(0001)-oriented α-Al₂O₃ with a hydroxylated surface, 15.3 bridge-bonded OH per nm², reaction O-AlMe(OiPr)* + OH → O-Al(OH)(OiPr)* + Me (ligand's substitution by a radical; following O-H* + AlMe2(OiPr) → O-AlMe(OiPr)* + CH4; the grafted Al is bonded to one O and one OH of the surface), 1.37 nm² surface cell; rev-vdW-DF2//r2SCAN+rVV10 (remark: not checked against measurements); E_rxn (separated products vs. separated reactants): -2.08 eV; energy of reaction from isolated reactants to adsorbed products, before any product desorbs: -2.35 eV; energy required to desorb the gaseous product: 0.27 eV
SiH₂I₂* → SiH₂I* + I* on Si-terminated C54-TiSi₂(111) with preadsorbed CH₃CH(CH₃)O at 4.4 nm⁻², surface cell area 1.36 nm²; rev-vdW-DF2 (remark: not checked against measurements; the surface itself rearranges; the layer rearranges into a lower form than its reference; an adsorbed state may be short-lived; the layer rearranges into a higher form than its reference, and a lower one may exist; the layer has a lower arrangement that the search missed; the search may have missed a lower arrangement of the layer); reaction energy at infinite separation of the adsorbed species: 0.14 eV
(110) surface of germanium with every outermost atom terminated by a single hydrogen atom, etch step (*Ge)Ge(OH)3 + H2O(g) + NH3(g) → *GeH + Ge(OH)4(g) + NH3(g) (H2O breaking the last Ge-Ge back bond, with NH3 as the proton's relay; once the site has reacted with 2 H2O), 1.36 nm² surface cell; rev-vdW-DF2//r2SCAN+rVV10 (remark: not checked against measurements; may include the relief of strain in an etched pit); energy of reaction for infinitely separated reactants and products: -0.68 eV; ΔE_rxn from isolated reactants to adsorbed products (before desorption): -1.24 eV; total desorption energy of the two gaseous products: 0.56 eV
cleavage of CH₂N* into HCN* and H* on the Al/Cu-terminated (101) surface of θ-phase CuAl₂; r2SCAN+rVV10//rev-vdW-DF2 (remark: not checked against measurements); reaction energy at infinite separation of the adsorbed species: 0.42 eV